Compound; Case; Method; Remark; Result
OH-terminated amorphous SiO2 (4.1 OH nm⁻²); "reaction O-H* + HfCp(NMe2)3 → O-Hf(C5H5)(NMe2)2* + HNMe2 (HfCp(NMe2)3 = (cyclopentadienyl)tris(dimethylamido)hafnium) at a full inhibitor layer of butyl(dimethylamino)dimethylsilane (bound by SiMe2(nBu)(NMe2) + H* → SiC6H15* + C2H7N; 2.1 per nm²), in-plane cell area 1.45 nm², pressure of the gas 10 Pa"; transition-state theory on optB88-vdW//r²SCAN+rVV10; "not checked against measurements; an unconfirmed saddle; one patch of a glass that a learned potential made; the slab has a lower form; with estimated vibrations"; "Arrhenius activation energy Ea with the adsorbed state as initial state, T = 250 °C 0.98 eV; log10 k_fwd (k_fwd in s⁻¹, adsorbed reactant) at 250 °C 1.5; lg of the reactive collision probability at the surface at 250 °C -8.1"
a-Si3N4 with 4.3 NH2/nm² and 4.3 NH/nm²; reaction N-H* + MoO2(acac)2 → N-MoO2(acac)* + Hacac (MoO2(acac)2 = bis(acetylacetonato)dioxomolybdenum), in-plane cell area 2.33 nm², pressure of the gas 10 Pa; transition-state theory on optB88-vdW//r²SCAN+rVV10; "r2SCAN+rVV10 missed its lab check on sticking probabilities; a lower path may exist; its edge-sharing tetrahedra may be unusually reactive; one patch of a glass that a learned potential made; the slab has a lower form"; "Arrhenius activation energy Ea with the adsorbed state as initial state, T = 250 °C 0.61 eV; log10 k_fwd (k_fwd in s⁻¹, adsorbed reactant) at 250 °C 6.7; log10 of the reverse rate constant in s⁻¹ at 250 °C 9.9; lg of the reactive collision probability at the surface at 250 °C -0.8"
clean (110) surface of tungsten; "reaction HfI4 → HfI3* + I* at a full inhibitor layer of pyridine (bound by pyridine → C5H4N* + ½ H2; 4.7 per nm²), less one molecule per cell,, in-plane cell area 1.48 nm², pressure of the gas 10 Pa"; transition-state theory on optB88-vdW//r²SCAN+rVV10; "not checked against measurements; from a constrained structure, not a true saddle; the inhibitors move aside, over an unknown barrier; the rate leaves out the wait in a deeper state, so may be far too fast; the top may be a constrained point on the way into the layer; with estimated vibrations"; "Arrhenius activation energy Ea with the adsorbed state as initial state, T = 250 °C 0.30 eV; log10 k_fwd (k_fwd in s⁻¹, adsorbed reactant) at 250 °C 9.4; log10 of the reverse rate constant in s⁻¹ at 250 °C 0.5; lg of the reactive collision probability at the surface at 250 °C -0.6"
clean TiN(100) surface; reaction SiMe2(tBu)(NMe2) → SiMe2(tBu)* + NMe2* (SiMe2(tBu)(NMe2) = (tert-butyl)(dimethylamino)dimethylsilane), in-plane cell area 1.16 nm², pressure of the gas 10 Pa; transition-state theory on r²SCAN+rVV10; this method missed its lab check on sticking probabilities; "Arrhenius activation energy Ea with the adsorbed state as initial state, T = 250 °C 1.58 eV; log10 of the frequency factor for reaction of the adsorbed molecule in s⁻¹ at 250 °C 13.0; log10 k_fwd (k_fwd in s⁻¹, adsorbed reactant) at 250 °C -2.2; log10 of the reverse rate constant in s⁻¹ at 250 °C 1.0; log10 of the forward rate per site in s⁻¹ at 250 °C, ignoring the reverse reaction -8.0"
amorphous Al2O3 with 7.2 OH per nm²; reaction O-H* + Mo(NMe2)4 → O-Mo(NMe2)3* + HNMe2 (Mo(NMe2)4 = tetrakis(dimethylamido)molybdenum), 1.11 nm² cell, gas at 10 Pa; transition-state theory on HSE06-D3(BJ)//r²SCAN+rVV10; "r2SCAN+rVV10 missed its lab check on sticking probabilities; a lower path may exist; a lower, reacted state exists; a structure isn't fully relaxed; one patch of a glass that a learned potential made; the slab has a lower form"; "Arrhenius activation energy Ea with the adsorbed state as initial state, T = 250 °C 0.21 eV; log10 k_fwd (k_fwd in s⁻¹, adsorbed reactant) at 250 °C 10.6; log10 of the reverse rate constant in s⁻¹ at 250 °C 12.4; lg of the reactive collision probability at the surface at 250 °C -0.1"
clean (0001) surface of ruthenium; "reaction HfCp(NMe2)3 → C11H22HfN3* + H* (by C-H scission; HfCp(NMe2)3 = (cyclopentadienyl)tris(dimethylamido)hafnium) at a full inhibitor layer of CF3COOH (bound by CF3COOH → C2O2F3* + ½ H2; 6.3 per nm²), less one molecule per cell,, in-plane cell area 1.57 nm², pressure of the gas 10 Pa"; transition-state theory on rev-vdW-DF2//r²SCAN+rVV10; "not checked against measurements; the adsorbed precursor is ionized, so this holds only at about one per cell; with estimated vibrations"; "Arrhenius activation energy Ea with the adsorbed state as initial state, T = 250 °C 1.68 eV; log10 k_fwd (k_fwd in s⁻¹, adsorbed reactant) at 250 °C -7.9"
OH-terminated amorphous HfO2 (6.7 OH nm⁻²); reaction O-H* + Hf(MeCp)2Me(OMe) → O-Hf(MeCp)2(OMe)* + CH4 (Hf(MeCp)2Me(OMe) = methoxo(methyl)bis(methylcyclopentadienyl)hafnium), in-plane cell area 1.19 nm², pressure of the gas 10 Pa; transition-state theory on r²SCAN+rVV10; "this method missed its lab check on sticking probabilities; a lower path may exist; one patch of a glass that a learned potential made; with estimated vibrations"; "Arrhenius activation energy Ea with the adsorbed state as initial state, T = 250 °C 0.84 eV; log10 of the frequency factor for reaction of the adsorbed molecule in s⁻¹ at 250 °C 10.7; log10 k_fwd (k_fwd in s⁻¹, adsorbed reactant) at 250 °C 2.5; log10 of the reverse rate constant in s⁻¹ at 250 °C -8.0; lg of the reactive collision probability at the surface at 250 °C -2.7"
clean (0001) surface of cobalt; "reaction MoO2Cl2 → MoO2Cl* + Cl* at a full inhibitor layer of acetic acid (bound by AcOH → C2H3O2* + ½ H2; 6.8 per nm²), less one molecule per cell,, in-plane cell area 1.47 nm², pressure of the gas 10 Pa"; transition-state theory on optB88-vdW//r²SCAN+rVV10; "not checked against measurements; the inhibitors move aside, over an unknown barrier; with estimated vibrations"; "Arrhenius activation energy Ea with the adsorbed state as initial state, T = 400 °C 0.27 eV; log10 k_fwd (k_fwd in s⁻¹, adsorbed reactant) at 400 °C 11.2; log10 of the reverse rate constant in s⁻¹ at 400 °C 10.9; log10 of the forward rate per site in s⁻¹ at 400 °C, ignoring the reverse reaction 4.2"